Computed values

AlInSe$_{2}$Te [Cm] (biaxially strained by -0.8% in the (001) plane) was studied in HSE06+D3(BJ), where its V/N equals 24.3 Å^3/atom.
Within HSE06, ScZrY$_{2}$P$_{2}$ [Immm] (biaxially strained by -0.8% in the (001) plane) (remark: without LO-TO splitting) is found to have a highest Γ-point phonon frequency of 269 1/cm.
Within LDA, AuLaO$_{2}$ [R$\bar{3}$m] is found to have a wavenumber of the lowest-lying optical phonon at the Brillouin zone centre (negative if imaginary) of 83.15 1/cm.
KPS$_{3}$ [Immm] was studied in r2SCAN, where its static ε$_{r}$ equals 7.9.
AuBC4N4 [P-43m] was studied in PET-OMAD-S (machine-learned potential), where its ΔH$_{f}$ equals 0.47 eV per atom.
Within HSE06, PdTi$_{2}$N [R3m] is found to have a ΔH$_{f}$ of -1.24 eV per atom.
Within MACE-MPA-0 (machine-learned potential), ZnRhMg [Imma] is found to have a ΔH$_{f}$ of -0.43 eV per atom.
Within r2SCAN, LaAcK$_{2}$O$_{4}$ [P2/m] is found to have a ΔH$_{f}$ of -2.82 eV per atom.
AuPdSc$_{2}$ [P4/mmm] was studied in PET-OMAD-S (machine-learned potential), where its second-order elastic constant C$_{44}$ equals 50.01 GPa, its Hill-averaged Poisson ratio equals 0.348, its polycrystalline longitudinal sound velocity equals 4.227 km s⁻¹, its transverse sound velocity v$_{t}$ of the polycrystalline aggregate equals 2.041 km s⁻¹ and its Debye temperature Θ$_{D}$ from the average sound velocity equals 260.0 K.
Within MACE-MPA-0 (machine-learned potential), Bi$_{2}$CaO$_{6}$ [P$\bar{3}$1m] (biaxially strained by +1% in the (0001) plane) is found to have a wavenumber of the lowest-lying optical phonon at the Brillouin zone centre (negative if imaginary) of 69.25 1/cm.
Within SevenNet-0 (machine-learned potential), MgSrO$_{2}$ [P3$_{1}$21] is found to have a V/N of 15.8 Å^3/atom.
Within r2SCAN, Ga$_{2}$In$_{5}$Sb$_{3}$As$_{4}$ [R3m] (under uniaxial strain of -3.6% in the [0001] direction) is found to have a V/N of 29.1 Å^3/atom.